compound  symmetry  functional  remark  result
Mg2In2Se5  R3m  HSE06  -  calculated smallest valence-to-conduction band separation at the same k-point 1.07 eV
O3RbSn2Tl  #198  an optimally tuned hybrid (PBE-based)  -  optimally tuned short-range exact-exchange fraction 41.6 %; Wannier spread Ω of the orbital used for tuning 2.08 Å²
Hf2LuN3O  #63  r2SCAN  -  G-modulus 132 GPa; Young modulus 330 GPa
Li3AgZn2Ge2O8  P-4  r2SCAN  -  magnetic moment 0.0 μ_B/atom
Ca6CrFeN6  #146  r2SCAN  -  G-modulus 56 GPa; Young modulus 137 GPa
AlGeN3Sr  #9  HSE06  -  magnetic moment 0.0 μ_B/atom
Si2ThY  #51  r2SCAN  -  heat of formation -0.8 eV per atom
InO6ScTe(11-21) surface  #150  r2SCAN  may be polar  surface formation energy 1.3 J/m^2